DFT (LDA) run on sodium potassium selenide (NaKSe) (space group R-3m) finished: formation energy per atom = -0.68 eV atom⁻¹
vdW-DF run on LaRhAl5 (space group P4/mmm) finished: formation energy per atom = -0.59 eV atom⁻¹